rhombohedral barium metagermanate (BaGeO₃) (R3̄, no. 148) by vdW-DF3-opt2 → calculated energy band gap 3.26 eV
trigonal Li₂B₃N₃Te (P321, no. 150) by r2SCAN+rVV10 → ΔEf -1.25 eV/atom
tetragonal barium strontium tin oxide BaSrSnO₄ (I4mm, no. 107) by HSE06 hybrid DFT → calculated energy band gap 4.53 eV
Th2RuPdSb4 (P-4m2), (001) surface by PET-MAD → non-dissociative N₂ adsorption energy for structures optimised and evaluated with a machine-learning interatomic potential -0.38 eV